{"formula": "LiNbO3", "sg": "R3c", "case": "LiNbO3-type structure, in shear on (01-12) along [01-1-1], other stresses relaxed", "xc": "DFT (r2SCAN)", "E_strain at shear strain γ = 1.4% [meV atom⁻¹]": 0.5, "E_strain at shear strain γ = 3.5% [meV atom⁻¹]": 3.0, "E_strain at shear strain γ = 7% [meV atom⁻¹]": 12.2, "E_strain at shear strain γ = 10.5% [meV atom⁻¹]": 27.1, "E_strain at shear strain γ = 12.2% [meV atom⁻¹]": 36.7, "E_strain at shear strain γ = 14% [meV atom⁻¹]": 47.5}